Calculated properties

[r2SCAN+rVV10] La6AsP4 in Cmcm: La 5d electron count per atom (filled states) = 2.0, La 4f electron count per atom (filled states) = 0.1, EF-referenced center of mass of the occupied La 4f partial DOS = -2.12 eV, As 4s electron count per atom (filled states) = 1.6, EF-referenced center of mass of the occupied As 4s partial DOS = -10.57 eV, As 4p electron count per atom (filled states) = 3.9
[r2SCAN+rVV10] Hg4TeSe3 in Pmn21: Se 4p electron count per atom (filled states) = 5.0, EF-referenced center of mass of the occupied Se 4p partial DOS = -2.70 eV
[r2SCAN+U] SrFePoO6 in C2: Fe 3d electron count per atom (filled states) = 5.6, occupied Fe 3d band center relative to the valence band maximum = -5.65 eV, Po 6p electron count per atom (filled states) = 1.3, occupied Po 6p band center relative to the valence band maximum = -4.83 eV, O 2p electron count per atom (filled states) = 5.0, occupied O 2p band center relative to the valence band maximum = -2.45 eV
[r2SCAN] Y3Ni4Ge4 in Immm: Y 4d electron count per atom (filled states) = 2.2, EF-referenced center of mass of the occupied Y 4d partial DOS = -2.71 eV, Ni 3d electron count per atom (filled states) = 8.9, EF-referenced center of mass of the occupied Ni 3d partial DOS = -1.84 eV, Ge 4s electron count per atom (filled states) = 1.4, EF-referenced center of mass of the occupied Ge 4s partial DOS = -9.00 eV